DFT results

crystal, space group, case, functional, remark, result
a free-standing (100) film of 6 cation layers cut from antipolar orthorhombic (Pbca) ZrO2, -, "indexed on a 10.1 × 5.3 × 5.1 Å cell, with 2 NH3 taken up on each face per 27 Å² cell", HSE06 on r²SCAN+rVV10 geometries, not checked against measurements; the bare film is only metastable; sensitive to the arrangement of H, "change in ionization potential relative to the bare film (from the bulk VBM, averaged over both surfaces) -3.20 eV"
Si (silicon), -, "S–Sb defect pair (S_Si–Sb_Si), ground-state configuration in each charge state", HSE06, -, "lowest principal value of the force dipole tensor at defect charge q = +1, Fermi level at the top of the valence band (positive when it dilates the crystal) 1.8 eV; middle of the three eigenvalues of the elastic dipole P, charge state q = +1, Fermi level pinned at the VBM, P > 0 for expansion 1.8 eV; P1 in the +1 charge state for EF = Ev (elastic dipole principal values ordered P1 ≥ P2 ≥ P3, positive for dilatation of the crystal) 15.0 eV"
wurtzite GaN, P63mc, "Mn on Ga's site next to interstitial N, charge 0, spin 5/2, about C1 symmetry, nucleus: Ga with 4 N at 1.93 to 1.96 Å, 3.1 Å from the atom with the most spin", r²SCAN on HSE06 geometries, a state with opposed spins is lower; not HSE06's ground state, ⁶⁹Ga quadrupole coupling constant 6.18 MHz; spin density integrated over the atom's Voronoi cell 0.007 electrons
complex of one oxygen vacancy and 2 fluorine atoms near the interface of amorphous Al2O3 with the β-Ga2O3(-201) substrate, -, 1.1 Å on the β-Ga2O3 side of interface 1, HISS, one site in one model; includes a wider rearrangement of the stack; not checked against measurements, energy released on binding 2 free F atoms at constant charge +2 7.00 eV; binding energy (positive if bound) relative to 2 free F atoms (Fermi level at the VBM of β-Ga2O3) 7.00 eV; binding energy (positive if bound) relative to 2 free F atoms (Fermi level at mid-gap of β-Ga2O3) 7.00 eV
Ti(0001) with a terrace I coverage of 3.4 nm⁻², -, "etch step *TiI + *I → TiI2(g) (the Ti is an adatom, and takes I from the terrace), periodic surface cell, 1.19 nm² in area", rev-vdW-DF2//r²SCAN+rVV10, not checked against measurements; its electronic state is in doubt; r2SCAN+rVV10's magnetism here may be an artefact; the product is barely a minimum; the saddle may be that of another motion, reverse barrier from the adsorbed products 0.04 eV
HfO2, -, "recoiling Hf atom, monoclinic baddeleyite structure, axes a < b < c, β = 99°, bonded to 7 O, 192-atom cell at 0 K, kicked along [-0.6 -0.44 1], 25° from pointing at a bonded neighbour, on a line that passes 0.9 Å from the O atom 2.0 Å ahead, one trajectory after a recoil of 17.2 eV", RPBE on r²SCAN geometries, "not checked against measurements; may be off, as a trajectory didn't conserve energy well", trajectory maximum of E_pot − E_pot(perfect crystal) 11.64 eV
orthorhombic yttrium trifluoride, -, "H substitutional on F (H_F), at the 8d position surrounded by 3 Y and 8 F atoms at 2.55 Å on average, taking μ from the elemental phases", HSE06, not checked against measurements, "formation energy with the Fermi level at midgap 5.08 eV; energetically most favorable charge state, Fermi level halfway between VBM and CBM 0.00 e; defect formation energy at the valence band maximum (q = +2) -4.84 eV; defect formation energy at the valence band maximum (q = 0) 5.08 eV; defect formation energy at the valence band maximum (q = -2) 24.02 eV; defect formation energy at the valence band maximum (q = -3) 33.57 eV"
ZnInGaO4 (indium gallium zinc oxide), R3m, "Ce substitutional on Ga (Ce_Ga), ordered host, defect in charge state +1", PBEsol (partly with r²SCAN force constants) + T-matrix, "not checked against measurements; the defect's scattering is probably a little low; a charged defect's resonance can depend on the cell's size; the real, disordered material conducts heat much less well", "minimum resonant phonon-scattering frequency, sharp or broad, from the phase shifts δ(ω) 2.3 THz"